First-principles data

trigonal magnesium arsenide
functional: r2SCAN
mean phonon frequency (Mg): 215 cm-1
mean phonon frequency (As): 146 cm-1

RbSb(SO4)F2 (space group No. 33)
functional: r2SCAN
mean phonon frequency (Rb): 71 cm-1
mean phonon frequency (Sb): 150 cm-1
mean phonon frequency (S): 669 cm-1
mean phonon frequency (O): 476 cm-1
mean phonon frequency (F): 287 cm-1

Ba2ZnTeO6 (space group Fm-3m)
functional: r2SCAN
mean phonon frequency (Ba): 116 cm-1
mean phonon frequency (Zn): 149 cm-1
mean phonon frequency (Te): 258 cm-1
mean phonon frequency (O): 390 cm-1

C6H4Cl2MnN2 (space group No. 14)
functional: r²SCAN+rVV10
mean phonon frequency (Mn): 155 cm-1
mean phonon frequency (C): 844 cm-1
mean phonon frequency (N): 609 cm-1
mean phonon frequency (H): 1673 cm-1
mean phonon frequency (Cl): 164 cm-1

LiCoF4 (space group No. 14)
functional: r²SCAN+U
mean phonon frequency (Li): 318 cm-1
mean phonon frequency (Co): 277 cm-1
mean phonon frequency (F): 303 cm-1

ZnGeAsP (space group No. 160)
functional: r2SCAN
mean phonon frequency: 204 cm-1
Debye temperature of the mean phonon frequency: 392 K
widest phonon gap: 88 cm-1
zero point energy: 38.0 meV/atom
isochoric specific heat at 298 K: 0.371 J/(g K)

Ti3InO (space group No. 63)
functional: r2SCAN
mean phonon frequency (Ti): 230 cm-1
mean phonon frequency (In): 138 cm-1
mean phonon frequency (O): 442 cm-1

fergusonite-type neodymium tantalate
functional: r2SCAN
mean phonon frequency (Nd): 147 cm-1
mean phonon frequency (Ta): 183 cm-1
mean phonon frequency (O): 447 cm-1

Na5Nd4Si4O16F (space group No. 82)
functional: r2SCAN
mean phonon frequency (Na): 150 cm-1
mean phonon frequency (Nd): 151 cm-1
mean phonon frequency (Si): 594 cm-1
mean phonon frequency (O): 457 cm-1
mean phonon frequency (F): 242 cm-1

hexagonal perovskite rubidium magnesium hydride (space group No. 194)
functional: r2SCAN
mean phonon frequency (Rb): 90 cm-1
mean phonon frequency (Mg): 240 cm-1
mean phonon frequency (H): 855 cm-1

TbIr2Ge2 (space group No. 129)
functional: r2SCAN
mean phonon frequency (Tb): 84 cm-1
mean phonon frequency (Ir): 122 cm-1
mean phonon frequency (Ge): 202 cm-1

PdF3 (palladium(II,IV) fluoride) (space group No. 150)
functional: r2SCAN
mean phonon frequency (Pd): 215 cm-1
mean phonon frequency (F): 268 cm-1